DFT results

Crystal & Symmetry & measured & Theory & Result \\
\hline
Nb$_3$Pd$_2$ & I4/mmm & Nb0.6Pd0.4 (alloy, α-Mn type, I-43m): density = 10.2 g/cm³ & DFT (r2SCAN) & lattice constant a 2.792 Å; lattice constant c 21.19 Å; density 9.887 g/cm³; mean distance to the nearest neighbour 2.792 Å \\
Rb2CdGeSe4 & I-4 & - & hybrid DFT (HSE06) & theoretical smallest direct gap 2.522 eV; median energy of the optical transitions 6.306 eV \\